DFT results

Crystal; Space group; System; Theory; Remark; Result
CuAgO; F-43m, #216; -; LDA; -; average band velocity magnitude at E_F 1.269 10⁵ m/s
CoMnTe2; P-3m1, #164; -; PBEsol; -; "average band velocity magnitude at E_F 3.221 10⁵ m/s; largest atomic spin magnetic moment 3.222 Bohr magnetons"
AlVGe2; R3m; at 5 GPa; LDA; -; average band velocity magnitude at E_F 2.316 10⁵ m/s
β-brass (CuZn); -; -; PBEsol; doubtful; average band velocity magnitude at E_F 12.82 10⁵ m/s